{"formula": "initially bare Ru(0001), then modified (added F: 4.0 per nm²)", "case": "recoil ejection of F from the surface, kick along the outward normal to the F atom, which has 3 F-Ru bonds to the surface and lies 0.01 Å below the highest atom, 0.76 nm² cell at 0 K", "xc": "RPBE on r2SCAN geometries", "remark": "the same calculation in r2SCAN missed its lab check on differences between elements' cohesive energies", "unrelaxed removal energy of neutral F (all atoms fixed) [eV]": 3.80}
{"formula": "initially bare monoclinic HfO2(-111), then modified (O replaced by S: 0.8 per nm²)", "case": "recoil ejection of S from the surface, kick along the outward normal to the S atom, which has 3 S-Hf bonds to the surface and is outermost, 1.31 nm² cell at 0 K", "xc": "RPBE on r2SCAN geometries", "remark": "not checked against measurements", "unrelaxed removal energy of neutral S (all atoms fixed) [eV]": 7.16}
{"formula": "Si(111), with one OH on each top Si atom", "case": "recoil ejection of Si from the surface, kick along the outward normal to the Si atom, which has 4 Si-Si bonds to the surface and lies 2.92 Å below the highest atom, 1.15 nm² cell at 0 K", "xc": "r2SCAN+rVV10 on r2SCAN geometries", "remark": "the same calculation in r2SCAN missed its lab check on differences between elements' cohesive energies", "unrelaxed removal energy of neutral Si (all atoms fixed) [eV]": 9.16}
{"formula": "bare TiN(111), ending in Ti", "case": "recoil ejection of N from the surface, T = 0 K, cell area A = 0.93 nm², outward recoil ⊥ surface, N bound to 6 substrate Ti atoms, height −1.14 Å relative to the topmost atom", "xc": "RPBE on r2SCAN geometries", "remark": "not checked against measurements", "unrelaxed removal energy of neutral N (all atoms fixed) [eV]": 8.11}
{"formula": "clean (110) surface of In0.5Ga0.5As", "case": "recoil ejection of As from the surface, kick 25° from the outward normal at a random open azimuth to the As atom, which has 2 As-In and 1 As-Ga bonds to the surface and is outermost, 1.46 nm² cell at 0 K", "xc": "r2SCAN+rVV10 on r2SCAN geometries", "remark": "not checked against measurements", "unrelaxed removal energy of neutral As (all atoms fixed) [eV]": 5.38}
{"formula": "pristine Cu(100) after an uptake of 1.0 Cl atoms nm⁻²", "case": "recoil ejection of Cu from the surface, out-of-plane outward kick to Cu, surface bonds 8 Cu-Cu and 1 Cu-Cl, 1.67 Å below the highest atom, 1.01 nm² cell, T 0 K", "xc": "r2SCAN+rVV10 on r2SCAN geometries", "remark": "the same calculation in r2SCAN missed its lab check on differences between elements' cohesive energies", "unrelaxed removal energy of neutral Cu (all atoms fixed) [eV]": 4.66}
{"formula": "initially clean amorphous InGaZnO4 in which O is replaced by 2 F, 7.7 per square nanometre", "case": "recoil ejection of ZnF from the surface, kick along the outward normal to the group ZnF as a whole with ligands that it shared with its neighbours, which has 1 Zn-O, 3 Zn-F and 1 F-Ga bonds to the surface and whose Zn lies 1.01 Å below the highest atom, 1.16 nm² cell at 0 K", "xc": "PBEsol on r2SCAN geometries", "remark": "not checked against measurements; a learned potential made the glass", "ΔE for removal of neutral ZnF to infinity (all atoms frozen) [eV]": 8.35}
{"formula": "rearranged form of amorphous Si3N4 with NH2 and NH, then modified (added HCl: 3.4 per nm²)", "case": "recoil ejection of NH3 from the surface, kick along the outward normal to the group NH3 as a whole, which has 1 N-Si bond to the surface and whose N lies 2.00 Å below the highest atom, 1.16 nm² cell at 0 K", "xc": "HSE06 on r2SCAN geometries", "remark": "not checked against measurements; a learned potential made the glass", "ΔE for removal of neutral NH3 to infinity (all atoms frozen) [eV]": 3.59}
{"formula": "(0001)-oriented fluorinated α-Al2O3 with 5.1 terminal F per nm² and 5.1 bridging F per nm²", "case": "recoil ejection of AlF from the surface, AlF kicked as a unit along the outward surface normal, shared ligands included, bound by 5 Al-O and 2 F-Al bonds, Al 3.24 Å below the topmost atom, 1.37 nm² supercell, T = 0 K", "xc": "r²SCAN", "remark": "not checked against measurements", "ΔE for removal of neutral AlF to infinity (all atoms frozen) [eV]": 14.45}
{"formula": "Si0.5Ge0.5(100)-(2×1):H surface (initially one H per dimer atom) with HF added at a coverage of 2.4 nm⁻²", "case": "recoil ejection of F from the surface, outermost F coordinated to 1 Si of the surface, kicked straight out along the normal, lateral cell area 1.22 nm², 0 K", "xc": "PBEsol on r2SCAN geometries", "remark": "not checked against measurements", "unrelaxed removal energy of neutral F (all atoms fixed) [eV]": 7.00}
{"formula": "initially bare cubic TaN(100), then modified (N replaced by O: 5.2 per nm²)", "case": "recoil ejection of O from the surface, primary knock-on atom O in the topmost position, 2 O–Ta bonds to the slab, directed along the normal toward vacuum, 0.77 nm² cell, 0 K", "xc": "PBEsol on r2SCAN geometries", "remark": "not checked against measurements", "unrelaxed removal energy of neutral O (all atoms fixed) [eV]": 8.65}
{"formula": "F-modified monolayer MoS2 (1.4 F/nm²)", "case": "recoil ejection of SF2 from the surface, center-of-mass impulse on SF2 along the outward normal, with its S atom 1.35 Å below the highest atom and 3 S-Mo bonds to the substrate, cell area 1.40 nm², T = 0 K", "xc": "HSE06 on r2SCAN geometries", "remark": "not checked against measurements", "ΔE for removal of neutral SF2 to infinity (all atoms frozen) [eV]": 2.60}